At the r²SCAN+U level, Mn2SbO6 [P42/mnm, #136] shows a calculated density of 5.76 g/cc, an energy relative to competing phases of 8 meV atom⁻¹ and a density of states at the Fermi level of 0.10 per eV per atom.

At the HSEsol level, NaCs2I3 [Pnma, #62] shows a magnetic moment per atom of 0.00 Bohr magnetons per atom.

At the r²SCAN+rVV10 level, Al2RbAsO6 [P-31m, #162] shows an atomic volume of 14.0 Å^3/atom.

According to r²SCAN+rVV10, RhTeCl [P21/m, #11] has an atomic volume of 23.3 Å^3/atom.

At the DFT-LDA level, GdMoC2 [P63/mmc] shows an atomic volume of 12.6 Å^3/atom.

At the HSE06 hybrid DFT level, cubic perovskite rubidium manganese trichloride shows a calculated Eg of 5.44 eV.

At the r2SCAN meta-GGA level, CuMnGe [F-43m, #216] shows a G-modulus of 34.4 GPa and a Young's modulus E of 92.1 GPa.

According to r2SCAN meta-GGA, Fe2KP2 [I4/mmm, #139] has a magnetic moment per atom of 0.00 Bohr magnetons per atom.

At the r2SCAN meta-GGA level, Sc2W3O12 [P622] shows a calculated density of 4.61 g/cc, an energy relative to competing phases of 129 meV atom⁻¹ and an E_coh of 6.55 eV atom⁻¹. When Sc2W3O12 (Pbcn) is measured, the density is 4440 kg/m³.

At the r2SCAN meta-GGA level, W4CoC2P2 [P-4m2] shows an atomic volume of 12.1 Å^3/atom.

According to r²SCAN+rVV10, Pb4Ba5Ra3 [P-3m1, #164] has a formation enthalpy of -0.66 eV atom⁻¹.

According to r2SCAN meta-GGA, ZnNi2LiH6 [P4/mmm, #123] has a calculated density of 4.82 g/cc, an energy relative to competing phases of 138 meV atom⁻¹, an E_coh of 2.69 eV atom⁻¹ and a density of states at the Fermi level of 0.18 per eV per atom.

According to r2SCAN meta-GGA, WNbKO6 [Pm, #6] has an atomic volume of 12.9 Å^3/atom.

According to r²SCAN+rVV10, Ag2CsTe2 [I4/mmm, #139] has a magnetic moment per atom of 0.00 Bohr magnetons per atom.

According to DFT-LDA, Fr2GeRnF6 [I4/mmm] (compare: mixture) has a calculated Eg (LDA) of 5.04 eV.

At the r²SCAN+U level, MnKO2 [Pmmn, #59] shows an atomic volume of 13.2 Å^3/atom.

At the r2SCAN meta-GGA level, ScNaAs2O7 [C2, #5] shows a formation enthalpy of -2.12 eV atom⁻¹.

At the r²SCAN+U level, VO2 [P4/nmm] shows a maximum local magnetic moment of 0.70 μ_B, a magnetic polarization J of 0.00 T and a ferromagnetic stabilization energy relative to the lowest competing magnetic order of -25 meV per magnetic atom.

According to r2SCAN meta-GGA, Ag7O8(O2) [R-3m] has a calculated density of 6.32 g/cc, an energy relative to competing phases of 37 meV atom⁻¹, an E_coh of 2.95 eV atom⁻¹ and a density of states at the Fermi level of 0.64 per eV per atom.

According to DFT (PBE), Ta2VRu3 [C2/m] has a calculated density of 12.94 g/cc, an E_coh of 7.29 eV atom⁻¹ and a density of states at the Fermi level of 0.61 per eV per atom.

At the r²SCAN+rVV10 level, strontium iodide (SrI2) [C2/m, #12] shows a formation enthalpy of -1.90 eV atom⁻¹. Experiment gives SrI2 (Pbca) a formation enthalpy of -135.5 kcal/mol, or -1.959 eV/atom (298 K).

According to r2SCAN meta-GGA, CdNa2S2 [Pbcn, #60] has an atomic volume of 23.8 Å^3/atom.

According to r2SCAN meta-GGA, LuZrPt2Pb [P42/mnm] has an atomic volume of 20.5 Å^3/atom.

According to r2SCAN meta-GGA, Mn4FeGe [I41/amd] has an atomic volume of 13.3 Å^3/atom.